Simulation summary

| Formula | Space group | Method | Remark | Effective mass of electrons [m₀] |
|---|---|---|---|---|
| AlAg2BSe4 | #82 | r2SCAN | - | 0.16 |
| HfLi3NaS4 | #215 | PBEsol | - | 1.03 |
| AlAgTe2O8 | #12 | PBEsol | - | 0.36 |
| Mg2Si2As3P | #5 | PBEsol | - | 0.34 |
| AgYCaS3 | #12 | SG4 | - | 0.39 |
| Al2YCNO | #166 | rSCAN | - | 0.38 |
| Ga2SiSe | I-42d | LDA | doubtful | 0.07 |
| LuY3O6 | #156 | LAK | - | 0.82 |
| Sr4SbTe2Cl | #139 | rVV10 | doubtful | 0.37 |
| RbLi2PSe2S2 | #42 | r2SCAN | - | 0.63 |
| PbSi5C6 | #115 | PBEsol | doubtful: two programs disagree under PBEsol | 0.33 |
| In2B2AsP3 | #6 | r2SCAN+SOC | doubtful: the gap is so narrow that the bands may be inverted | 0.47 |
| Cd6TeS5 | #8 | LDA | - | 0.09 |
| AgCsSe | #129 | SG4 | - | 0.17 |
| InLiSe2 | #115 | PBEsol+SOC | - | 0.15 |
| WPtCaO6 | #149 | r2SCAN | doubtful | 3.52 |